Computed values

| crystal | case | theory | IE_v [eV] |
|---|---|---|---|
| gaseous GeCl2I2 | name: dichlorodiiodogermane | CCSD(T)//ωB97X-D3(BJ) | 9.85 |